DFT results

With r2SCAN, we obtain for RbPaS3 (rubidium protactinium sulfide) (Pm-3m) a mass density of 4.72 g/cm³, an energy relative to competing phases of -65 meV per atom and an atomisation energy per atom of 4.99 eV per atom. With HSE06, we obtain for CaSm2BeO5 (calcium samarium beryllium oxide) (P2_12_12_1) a mass density of 6.73 g/cm³ and an energy relative to competing phases of 4 meV per atom. Calculations on Si2O3(OH)2·2H2O (Cc) with r2SCAN+rVV10 yield a cell volume per atom of 12 Å3/atom. Calculations on MnF (manganese fluoride) (I4/mmm) with r2SCAN+U yield a net spin moment of 0.0 μB/atom.